Simulation summary

When Hf at the Sc position (Hf(Sc)) (site 2 of 2) in Sc4ZnC2Bi (space group P-6m2, no. 187) (1 in 16) is calculated with HSE06, the density of electronic states g(E) within roughly 0.4 eV on either side of the Fermi level is 0.391 states/eV per atom.
When neutral interstitial N (N(i)) in Rh3V (space group P6_3/mmc, no. 194) (24-atom cell) is calculated with rev-vdW-DF2, the density of electronic states g(E) within roughly 0.4 eV on either side of the Fermi level is 0.761 states/eV per atom.
We ran HSE12s on MnB (space group Cmcm) (remark: doubtful: it relaxed to a cell whose proportions differ from the given one's by over 8%) and found that its density of electronic states g(E) within roughly 0.4 eV on either side of the Fermi level is 0.212 states/eV per atom, its spin polarisation in the vicinity of the Fermi level is -20.45 % and its largest atomic spin magnetic moment is 4.141 μ_B.
We ran AM05 on NbTaHf (space group P3m1, no. 156) and found that its density of electronic states g(E) within roughly 0.4 eV on either side of the Fermi level is 1.275 states/eV per atom.
We ran AM05 on Pb at the Ag position (Pb(Ag)) in AgCo2S4 (space group I4_1/amd, no. 141) (1 in 4) and found that its density of electronic states g(E) within roughly 0.4 eV on either side of the Fermi level is 0.402 states/eV per atom.
When Ag substituting for Pd (site 1 of 7) in Pd14ZnAs (space group Amm2) (1 in 28) is calculated with r²SCAN, the density of electronic states g(E) within roughly 0.4 eV on either side of the Fermi level is 0.989 states/eV per atom.
We ran BLYP on a neutral C vacancy (V(C)) (next to 3 Mo and 3 Ti) in MoZrTi2C4 (space group R3m, no. 160) (32-atom cell) (remark: doubtful: the average over energy may be far from the value at the Fermi level itself, and can even change the other way) and found that its density of electronic states g(E) within roughly 0.4 eV on either side of the Fermi level is 0.301 states/eV per atom.
We ran r²SCAN on RuCoEuSi2 (space group I-4m2, no. 119) and found that its density of electronic states g(E) within roughly 0.4 eV on either side of the Fermi level is 1.152 states/eV per atom, its spin polarisation in the vicinity of the Fermi level is 63.37 %, its isotropic shear modulus μ (Hill approximation) is 82.42 GPa, its Hill-averaged Young's modulus is 198.8 GPa, its largest atomic spin magnetic moment is 6.731 μ_B and its alloy formation enthalpy from the I4/mmm parent compounds EuRu2Si2 and EuCo2Si2 is 3.197 meV/atom.
We ran PBEsol on Zn4ScLa3 (space group P4/mmm, no. 123) and found that its density of electronic states g(E) within roughly 0.4 eV on either side of the Fermi level is 0.967 states/eV per atom.
We ran MS1 on a neutral Al vacancy (V(Al)) in AlGaTi4N2 (space group P-6m2, no. 187) (32-atom cell) and found that its density of electronic states g(E) within roughly 0.4 eV on either side of the Fermi level is 0.487 states/eV per atom.
When neutral interstitial N (N(i)) in ZnNbTi2 (space group I4/mmm, no. 139) (36-atom cell) is calculated with HISS, the density of electronic states g(E) within roughly 0.4 eV on either side of the Fermi level is 0.572 states/eV per atom.
When a neutral Zn vacancy (V(Zn)) in ordered Mg0.5Zn0.5Pd (space group I4/mmm, no. 139) (32-atom cell) is calculated with HSEsol, the density of electronic states g(E) within roughly 0.4 eV on either side of the Fermi level is 0.206 states/eV per atom.
When neutral interstitial N (N(i)) in InAu4P10 (space group R3m, no. 160) (30-atom cell) is calculated with vdW-DF-C09, the density of electronic states g(E) within roughly 0.4 eV on either side of the Fermi level is 0.235 states/eV per atom.
When ZrPt2Ag (space group I4/mmm) is calculated with r2SCAN-L, the density of electronic states g(E) within roughly 0.4 eV on either side of the Fermi level is 0.367 states/eV per atom.
We ran LDA on Ta at the W position (Ta(W)) in Al5W (space group P6_322, no. 182) (1 in 6) and found that its density of electronic states g(E) within roughly 0.4 eV on either side of the Fermi level is 0.189 states/eV per atom.
When TaZr2C2N (space group P3m1, no. 156) is calculated with SCAN+rVV10, the density of electronic states g(E) within roughly 0.4 eV on either side of the Fermi level is 0.266 states/eV per atom.